Computed values

Task: estimate the a mean-field microkinetic model on r2SCAN+rVV10//rev-vdW-DF2 (worse than guessing on published processes) result for thermally activated atomic layer deposition of Ru on ruthenium (0001) from Ru(C6H6)(η⁴-1,3-cyclohexadiene), CH3CH2I and H2 dosed in that order (doses: 10 Pa for 2 s then 100 Pa for 10 s then 100 Pa for 10 s, with 5 s purges, chd: 1,3-cyclohexadiene) (remark: this model missed its lab check; the model has no sink for the precursor's carbon, so any that stays limits growth; self-limited growth, with solid C favoured; growth that counts as self-limited may still rise with the dose).
Answer: net Ru growth per cycle (400 °C) 0.99 atoms/nm²